crystal, case, theory, remark, result
gas-phase formation of SiHCl2I and SiH3I from SiH2Cl2 and SiH2I2 via ligand exchange, -, ωB97M-V//ωB97X-D3(BJ), not checked against measurements, ΔH‡(298 K) relative to separated reactants on the singlet surface 173.2 kJ/mol
the gas-phase reaction Zr(NEt2)(OMe)3 → Zr(NHEt)(OMe)3 + C2H4, -, ωB97M-V//PBE0-D3(BJ), not checked against measurements, "enthalpy of activation at 298 K (one step) 274.3 kJ/mol; ΔG^‡ for one step at 298 K, 1 bar 274 kJ/mol; ΔG^‡ for one step at 500 K, 1 bar 273 kJ/mol; ΔG^‡ for one step at 700 K, 1 bar 273 kJ/mol"
gas-phase reaction HfCp2Cl2 + SiH3OH → Hf(OSiH3)Cp2Cl + HCl, "second reactant: a molecular model of a lone silanol, in its smallest model; surface modeled: silica", r²SCAN-D4//ωB97X-D3(BJ), not checked against measurements; the saddle lies below the separated products, ΔH‡(298 K) relative to separated reactants on the singlet surface -0.9 kJ/mol
gas-phase reaction BH2(NMe2) → BH + HNMe2, -, ωB97M-V//PBE0-D3(BJ), not checked against measurements; the saddle lies below the separated products; the program warned about an electronic state, "enthalpy of activation at 298 K (one step) 440.3 kJ/mol; ΔG^‡ for one step at 298 K, 1 bar 436 kJ/mol; ΔG^‡ for one step at 500 K, 1 bar 433 kJ/mol; ΔG^‡ for one step at 700 K, 1 bar 431 kJ/mol"
gas-phase reaction Se(vinyl)2 → SeH(vinyl) + C2H2, -, CCSD(T)//ωB97M-V, not checked against measurements, enthalpy of activation at 298 K (one step) 315.4 kJ/mol
gas-phase reaction Al(CH3CH(CH2)CH3)2Br → AlH(CH3CH(CH2)CH3)Br + CH3C(CH2)CH3, -, RPBE//PBE0-D3(BJ), the same calculation in ωB97M-V missed its lab check on main-group barriers, activation enthalpy at 298 K (one step) 99.0 kJ/mol
gas-phase reaction Si(CH3)3(OCH3) + Si(OH)2(OSiH3)2 → Si(CH3)3(OSi(OH)(OSiH3)2) + CH3OH, second reactant: a molecular model of a geminal silanol; surface modeled: silica, PBE0-D3(BJ)//ωB97X-D3(BJ), not checked against measurements, ΔH‡(298 K) relative to separated reactants on the singlet surface 88.2 kJ/mol
the gas-phase abstraction BBr3 + SiH3 → BBr2 + SiH3Br, -, r²SCAN-D4//ωB97X-D3(BJ), the same calculation in ωB97M-V missed its lab check on activation energies; the saddle lies below the separated products, ΔH‡(298 K) relative to separated reactants on the doublet surface 14.6 kJ/mol
gas-phase reaction Al(CH3)2F → Al(CH2)F + CH4, -, CCSD(T)//PBE0-D3(BJ), the same calculation in ωB97M-V missed its lab check on main-group barriers, activation enthalpy at 298 K (one step) 339.1 kJ/mol
gas-phase reaction BCl2(OtBu) → BCl2(OH) + Me2C=CH2, -, CCSD(T)//PBE0-D3(BJ), not checked against measurements, enthalpy of activation at 298 K (one step) 205.9 kJ/mol
gas-phase reaction TiEt4 + NH3 → TiEt3(NH2) + C2H6, -, ωB97M-V//PBE0-D3(BJ), not checked against measurements; the barrier from the reactants' complex may be much higher, "apparent enthalpy barrier of the single step at 298 K, relative to infinitely separated reactants 47.8 kJ/mol; single-step activation free energy from separated reactants at 298 K and 1 bar 102 kJ/mol; single-step activation free energy from separated reactants at 500 K and 1 bar 137 kJ/mol; single-step activation free energy from separated reactants at 700 K and 1 bar 171 kJ/mol"
the gas-phase reaction SnH3(NMe2) → SnH4 + MeN=CH2, -, PBE0-D3(BJ), not checked against measurements, enthalpy of activation at 298 K (one step) 253.8 kJ/mol; activation entropy ΔS‡ at T = 298 K and p = 1 bar for a single step -4 J/(mol K)
the gas-phase reaction Mo(CH2CHCH2)4 → Mo(CH2CHCH2)2(CH2CHCH) + CH3CHCH2, -, optB88-vdW//PBE0-D3(BJ), the same calculation in ωB97M-V missed its lab check on main-group barriers, activation enthalpy at 298 K (one step) 218.1 kJ/mol
"MoOF4 + HCl → Mo(OH)ClF4 (addition, gas phase)", -, PW6B95-D3(BJ)//ωB97X-D3(BJ), not checked against measurements, ΔH‡(298 K) relative to separated reactants on the singlet surface 106.1 kJ/mol
"TaF5 + SiH2Cl2 → Ta(SiHCl2)F4 + HF (silylation, gas phase)", -, PW6B95-D3(BJ)//ωB97X-D3(BJ), not checked against measurements; the saddle lies below the separated products, ΔH‡(298 K) relative to separated reactants on the singlet surface 163.1 kJ/mol
the gas-phase reaction RuCp2 + Si(NH2)4 → Ru(NHSi(NH2)3)Cp + CpH, second reactant: a molecular model of an amino group; surface modeled: silicon nitride, PW6B95-D3(BJ)//ωB97X-D3(BJ), "not checked against measurements; the saddle lies below the separated products; another of the model's groups binds in the highest saddle, which may lie too low", ΔH‡(298 K) relative to separated reactants on the singlet surface 198.7 kJ/mol
gas-phase reaction AlMe2(NEt2) → AlHMe2 + EtN=CHMe, -, ωB97M(2)//PBE0-D3(BJ), not checked against measurements; the saddle lies below the separated products, enthalpy of activation at 298 K (one step) 144.7 kJ/mol
the gas-phase silylation MoO2I2 + SiH4 → MoO2(SiH3)I + HI, -, CCSD(T)//ωB97X-D3(BJ), "not checked against measurements; its basis overbinds saddles with such heavy atoms, so the barrier is probably too low", ΔH‡(298 K) relative to separated reactants on the singlet surface 155.1 kJ/mol
gas-phase reaction NbF5 + CH3OH → Nb(CH3O)F4 + HF, -, r²SCAN-D4//ωB97X-D3(BJ), the same calculation in ωB97M-V missed its lab check on activation energies; the saddle lies below the separated products, ΔH‡(298 K) relative to separated reactants on the singlet surface -12.3 kJ/mol
the gas-phase ligand exchange Si(CH3)3(N(CH3)2) + SiH3N(CH3)2 → Si(CH3)2(N(CH3)2)2 + SiH3CH3, -, ωB97M-V//ωB97X-D3(BJ), not checked against measurements, ΔH‡(298 K) relative to separated reactants on the singlet surface 198.1 kJ/mol
gas-phase reaction Al(Me-amd)(C2H5)2 → AlH(Me-amd)(C2H5) + C2H4, "Me-amd: N,N'-dimethylacetamidinate", r²SCAN-D4//PBE0-D3(BJ), the same calculation in ωB97M-V missed its lab check on main-group barriers, activation enthalpy at 298 K (one step) 185.6 kJ/mol
gas-phase reaction Ru(dmbd)(CO)2 + Si(NH2)4 → RuH(NHSi(NH2)3)(dmbd)(CO)2, "second reactant: a molecular model of an amino group; surface modeled: silicon nitride; dmbd: 2,3-dimethylbutadiene", PBE0-D3(BJ)//ωB97X-D3(BJ), "not checked against measurements; part of the path wasn't followed, so the barrier may be higher", ΔH‡(298 K) relative to separated reactants on the singlet surface 76.5 kJ/mol
gas-phase reaction Ta(NtBu)H(NEtMe)2 → Ta(NtBu)(NEtMe) + HNEtMe, -, CCSD(T)//PBE0-D3(BJ), not checked against measurements; the saddle lies below the separated products, enthalpy of activation at 298 K (one step) 231.4 kJ/mol
gas-phase reaction Rh(Me-amd)(CO)2 + NH3 → Rh(NH2)(CO)2 + HMe-amd, "Me-amd: N,N'-dimethylacetamidinato", r²SCAN-D4//PBE0-D3(BJ), not checked against measurements; the saddle lies below the separated products; the reactants first form a complex; the barrier from the reactants' complex may be much higher, "apparent enthalpy barrier of the single step at 298 K, relative to infinitely separated reactants -21.9 kJ/mol"